* the gas-phase protolysis ReCl5 + CH3OH → Re(CH3O)Cl4 + HCl: PW6B95-D3(BJ)//ωB97X-D3(BJ) (remark: the same calculation in ωB97M-V missed its lab check on transition metals' reaction enthalpies; strong spin-orbit coupling is left out) molar reaction enthalpy ΔrH at T = 298 K -22.9 kJ/mol
* gas-phase exchange reaction between SiHCl3 and Si(CH3)3N(CH3)2 to form SiCl3N(CH3)2 + SiH(CH3)3: PW6B95-D3(BJ)//ωB97X-D3(BJ) (remark: not checked against measurements) molar reaction enthalpy ΔrH at T = 298 K -21.0 kJ/mol
* gas-phase reaction Sn(CH3)2F2 + HF → Sn(CH3)F3 + CH4: CCSD(T)//ωB97X-D3(BJ) molar reaction enthalpy ΔrH at T = 298 K -57.1 kJ/mol
* protolytic ligand substitution of HfI4(g) with CH3CH(CH3)OH(g) that produces Hf(CH3CH(CH3)O)I3(g) and releases HI(g): ωB97M-V//ωB97X-D3(BJ) (remark: this method missed its lab check on transition metals' reaction enthalpies) molar reaction enthalpy ΔrH at T = 298 K -37.5 kJ/mol, Gibbs free energy of reaction at 100 °C and 1 bar -36.8 kJ/mol, Gibbs free energy of reaction at 200 °C and 1 bar -36.1 kJ/mol, Gibbs free energy of reaction at 300 °C and 1 bar -35.6 kJ/mol, Gibbs free energy of reaction at 400 °C and 1 bar -35.0 kJ/mol
* formation of Rh(SiHCl2)(CO)4 from RhH(CO)4 and SiCl2 via gas-phase insertion: PBE0-D3(BJ)//ωB97X-D3(BJ) (remark: the same calculation in ωB97M-V missed its lab check on transition metals' reaction enthalpies) molar reaction enthalpy ΔrH at T = 298 K -203.1 kJ/mol
* gas-phase formation of Hf(CH3)I3 and In(CH3)2I from HfI4 and In(CH3)3 via ligand exchange: PW6B95-D3(BJ)//ωB97X-D3(BJ) (remark: not checked against measurements) molar reaction enthalpy ΔrH at T = 298 K -8.5 kJ/mol
* gas-phase formation of TaBr4I and SiH2BrI from TaBr5 and SiH2I2 via ligand exchange: PW6B95-D3(BJ)//ωB97X-D3(BJ) (remark: not checked against measurements) molar reaction enthalpy ΔrH at T = 298 K 0.2 kJ/mol
* bimolecular oxidative-addition reaction between Co(CH2CHCH2)(CO)2(g) and CH3OH(g) producing CoH(CH2CHCH2)(CH3O)(CO)2(g): ωB97M-V//ωB97X-D3(BJ) (remark: this method missed its lab check on transition metals' reaction enthalpies; a species has a lower, rearranged form; the path may end in a higher isomer of the product) molar reaction enthalpy ΔrH at T = 298 K 55.3 kJ/mol, Gibbs free energy of reaction at 100 °C and 1 bar 120.5 kJ/mol, Gibbs free energy of reaction at 200 °C and 1 bar 138.2 kJ/mol, Gibbs free energy of reaction at 300 °C and 1 bar 155.7 kJ/mol, Gibbs free energy of reaction at 400 °C and 1 bar 173.1 kJ/mol
* the gas-phase oxidative addition RuCl4 + HI → RuHCl4I: r²SCAN-D4//ωB97X-D3(BJ) (ωB97X-V for some structures) (remark: the same calculation in ωB97M-V missed its lab check on transition metals' reaction enthalpies; a ground state's spin is unsure; spin-contaminated; a species has a lower, rearranged form) molar reaction enthalpy ΔrH at T = 298 K 43.5 kJ/mol
* bimolecular oxidative-addition reaction between Pt(CH3)2(CO)2(g) and Cl2(g) producing Pt(CH3)2Cl2(CO)2(g): ωB97M-V//ωB97X-D3(BJ) (remark: this method missed its lab check on transition metals' reaction enthalpies) molar reaction enthalpy ΔrH at T = 298 K -152.7 kJ/mol, Gibbs free energy of reaction at 100 °C and 1 bar -93.3 kJ/mol, Gibbs free energy of reaction at 200 °C and 1 bar -77.0 kJ/mol, Gibbs free energy of reaction at 300 °C and 1 bar -60.9 kJ/mol, Gibbs free energy of reaction at 400 °C and 1 bar -44.9 kJ/mol
* gas-phase reaction In(OH)2F + H2O → In(OH)3 + HF: r²SCAN-D4//ωB97X-D3(BJ) molar reaction enthalpy ΔrH at T = 298 K 33.7 kJ/mol
* gas-phase insertion MoH2(EtCp)2 + SiH2 → MoH(EtCp)2(SiH3): PBE0-D3(BJ)//ωB97X-D3(BJ) (remark: the same calculation in ωB97M-V missed its lab check on transition metals' reaction enthalpies) molar reaction enthalpy ΔrH at T = 298 K -288.2 kJ/mol
* gas-phase reaction SiFI3 + HI → SiI4 + HF: PW6B95-D3(BJ)//ωB97X-D3(BJ) molar reaction enthalpy ΔrH at T = 298 K 53.1 kJ/mol
* gas-phase formation of TaBrF4 and BBr2F from TaF5 and BBr3 via ligand exchange: PBE0-D3(BJ)//ωB97X-D3(BJ) (remark: not checked against measurements) molar reaction enthalpy ΔrH at T = 298 K -35.1 kJ/mol
* gas-phase abstraction Pt(CH3)2(cod) + O → Pt(cyclo[CH2CH2CHCHCH2CHCHCH])(CH3)2 + OH, cod: 1,5-cyclooctadiene: ωB97M-V//ωB97X-D3(BJ) (remark: this method missed its lab check on transition metals' reaction enthalpies) molar reaction enthalpy ΔrH at T = 298 K -56.0 kJ/mol, Gibbs free energy of reaction at 100 °C and 1 bar -70.3 kJ/mol, Gibbs free energy of reaction at 200 °C and 1 bar -74.4 kJ/mol, Gibbs free energy of reaction at 300 °C and 1 bar -78.5 kJ/mol, Gibbs free energy of reaction at 400 °C and 1 bar -82.7 kJ/mol
* gas-phase formation of WO(CH3)2F2 and Al(CH3)2F from WO(CH3)F3 and Al(CH3)3 via ligand exchange: PW6B95-D3(BJ)//ωB97X-D3(BJ) (remark: not checked against measurements) molar reaction enthalpy ΔrH at T = 298 K -55.2 kJ/mol